Simulation summary

| compound | symmetry | functional | remark | total magnetic moment per atom [Bohr magnetons per atom] | observed |
|---|---|---|---|---|---|
| CoRu2O4 | Fd-3m | r2SCAN+U | the magnetic order is undecided | 0.29 | - |
| NaMn2AlO6 | C2/m | r2SCAN+rVV10 | the magnetic order is undecided | 0.60 | - |
| NaCl-type ScSb | - | PBE | - | 0.00 | - |
| KHg2InO4 | P-1 | r2SCAN | - | 0.00 | - |
| Y2MgCo2 | P4/mbm | r2SCAN | - | 0.00 | - |
| Cs2Al5F17 | Cmmm | r2SCAN+rVV10 | - | 0.00 | - |
| Pt8In2Si | P4/mmm | r2SCAN | - | 0.00 | - |
| TbCoGa5 | P4/mmm | PBE | 4f moments left out | 0.00 | - |
| Ni2Mn3V3O12 | R3 | r2SCAN+rVV10 | - | 0.60 | - |
| Ba3CrS5 | P6_3/mcm | PBE | - | 0.00 | - |
| CdSe | P4/nmm | HSEsol | - | 0.00 | - |
| Cs2CoSiO5 | Aem2 | r2SCAN | - | 0.00 | - |
| LiAgCl2 | P6_3mc | r2SCAN | - | 0.00 | - |
| KBe4AsSe3 | Amm2 | rev-vdW-DF2 | - | 0.00 | - |
| ZnSiO3 | Cmme | r2SCAN | - | 0.00 | - |
| ZnVO2 | R-3m | r2SCAN | - | 0.00 | - |
| Na3TaSe4 | I-43m | HSEsol | - | 0.00 | - |
| KMgAlF6 | F-43m | r2SCAN | - | 0.00 | - |
| Ta4AlC3 | P63/mmc | r2SCAN | - | 0.00 | - |
| cubic Laves phase GdAl2 | - | PBE | - | 2.47 | saturation moment per atom 2.37 μB |
| Ni2FeCr3O8 | R3m | r2SCAN+U | - | 0.29 | NiFe0.5Cr1.5O4 (alloy): saturation moment per atom 0.057 μB (per formula unit, saturation at 0 K, neutron diffraction) |
| Ba2Mn2As3F | Imm2 | r2SCAN | - | 0.00 | - |
| GdMnGe | Pnma | r2SCAN | - | 0.00 | - |
| Ti2W4Ni3B6 | Immm | r2SCAN | - | 0.00 | - |